Calculated properties

With rev-vdW-DF2, we obtain for Ti(C2H5)F3 adsorbed on Al-terminated γ-TiAl(110) a largest Ti-F bond length inside the adsorbate of 2.05 Å.